| formula | case | theory | remark | result |
|---|---|---|---|---|
| gaseous ICl3 | name: iodine trichloride | r2SCAN-D4//ωB97X-D3(BJ) | not checked against measurements | IE_v 9.87 eV; adiabatic ionization energy (AIE) including structural rearrangement of the cation 9.57 eV; vertical electron affinity 2.48 eV; adiabatic electron affinity EA_ad 3.83 eV; anion vertical electron detachment energy (VEDE) 4.31 eV |
| gaseous AsF3 | name: arsenic trifluoride | r2SCAN-D4//ωB97X-D3(BJ) | this method's mean absolute error is over its lab check's limit | IE_v 12.51 eV |
| gaseous WEtF5 | name: ethylpentafluorotungsten | B2GP-PLYP-D3(BJ)//ωB97X-D3(BJ) | not checked against measurements | IE_v 11.06 eV; AIE 9.64 eV; vertical electron affinity 2.17 eV; adiabatic electron affinity EA_ad 2.72 eV; anion vertical electron detachment energy (VEDE) 3.26 eV |
| gaseous BeBr2 | name: beryllium dibromide | CCSD(T)//ωB97X-D3(BJ) | not checked against measurements | IE_v 11.24 eV; AIE 11.15 eV; adiabatic electron affinity EA_ad 0.44 eV; anion vertical electron detachment energy (VEDE) 1.52 eV |
| gaseous AlH2(SMe) | name: dihydrido(methanethiolato)aluminium | ωB97M-V//ωB97X-D3(BJ) | not checked against measurements | IE_v 9.44 eV; AIE 9.00 eV; adiabatic electron affinity EA_ad 0.28 eV; anion vertical electron detachment energy (VEDE) 1.09 eV |
| gaseous GaH3 | name: gallium trihydride | CCSD(T)//ωB97X-D3(BJ) | - | IE_v 11.32 eV |
| gaseous Mo(EtCp)(CO)2(NO) | name: dicarbonyl(ethylcyclopentadienyl)(nitrosyl)molybdenum | B2GP-PLYP-D3(BJ)//ωB97X-D3(BJ) | not checked against measurements; the double hybrid and the other functionals disagree; spin-contaminated | IE_v 8.41 eV; AIE 8.24 eV |
| gaseous BBr3(PMe3) | name: tribromo(trimethylphosphine)boron | ωB97M-V//ωB97X-D3(BJ) | not checked against measurements | IE_v 9.33 eV; AIE 8.84 eV; EA_ad (anion is a loosely bound fragment complex) 0.38 eV; vertical detachment energy of the anion (weakly bound fragments) 3.14 eV |